First-principles data

1. Ta3N5 [Cmcm], Ir on Ta's site, on the 8f site with 6 N neighbours at a mean 2.09 Å, with the pure elements as reservoirs: rev-vdW-DF2 with HSE06 band edges (remark: not checked against measurements) formation energy with the Fermi level at midgap 6.63 eV, equilibrium charge state for a mid-gap Fermi level -1 e
2. reaction Al(CH3CH(CH2)CH3)3I* → Al(CH3CH(CH2)CH3)3* + I* on Al/Cu-terminated θ-CuAl2(101): rev-vdW-DF2 (remark: this method puts whole depositions too far uphill) reaction energy at infinite separation of the adsorbed species -0.27 eV
3. a-HfO2 functionalized with OH at 6.7 groups/nm², surface O atom (bonded to 3 Hf, and to Hf of the adsorbate; 2.7 Å below the adsorbate-free surface's top heavy atom) beside the adsorbed product of the step O-Hf(NEtMe)3* + H2O → O-Hf(NEtMe)2(OH)* + HNEtMe (earlier: Hf(NEtMe)4 binds at O-H and loses NEtMe as HNEtMe), areal coverage of 0.84 per square nanometer: r2SCAN+rVV10 (remark: one small patch, and a learned potential made the glass; the product may have lower forms) min. O-Hf bond distance 2.03 Å, largest bond length d(O–Hf) 2.21 Å, d(O–Hf_ads) 2.25 Å
4. 4H-silicon carbide [P63mc], (C(i)–S(C)) defect complex, at a hexagonal (h) C lattice site, total spin moment 1 μB in the +1 charge state and 0 μB in the 0 charge state, a metastable rather than ground state in the +1 charge state: HISS (remark: it has rearranged away from the named sites; other motions may carry the capture; one vibration describes it poorly; such barriers missed their lab check, and real ones can be far lower) electron capture barrier from Marcus theory (initial charge state +1) 0.63 eV
5. AlGa7As8 [F-43m], point defect Sn(Al), ordered alloy: r2SCAN Bader charge on Sn for defect charge state q = +1 0.85 e
6. a-SiO2, 1.4 free OH per square nanometre, reaction Si(hfac)2* + Hhfac(g) → Si(hfac)3* + H* (on O) at a top Si atom (originally bonded to 4 O), in-plane supercell area: 1.45 nm2: HSE06-D3(BJ)//r2SCAN+rVV10 (remark: not checked against measurements; a state is an ion pair, not a neutral adsorbed molecule; a state may be metastable; another Si also takes a fifth neighbour, which the equation doesn't show; crowded by its periodic images; one patch of a glass that a learned potential made; the site is in a strained three-membered ring; the surface is metastable, as it has a lower form) reaction energy of the ligand's uptake -0.56 eV
7. interstitially incorporated O close to where the SiO2 film meets the 4H-SiC(11-20) substrate, 1.4 Å into the 4H-SiC from interface 1, bonded to 2 Si at charge +2, bonded to 3 Si at charge -2: HSE06 (remark: one site in one model; one charge is only metastable; includes a wider rearrangement of the stack; the defect moves or rebonds away from this site; this method missed its lab check; includes rebonding) configuration-coordinate difference ΔQ between the 0 and -2 charge states 6.5 amu^½ Å
8. reactant complex of the gas-phase protolysis Ir(acac)(cod) + CH3CH(CH3)OH → Ir(CH3CH(CH3)O)(cod) + Hacac, singlet; Hacac: acetylacetone (enol), acac: acetylacetonate, cod: 1,5-cyclooctadiene: ωB97M-V//ωB97X-D3(BJ) (remark: not checked against measurements) enthalpy at 298 K with respect to the infinitely separated reactants -34.1 kJ mol⁻¹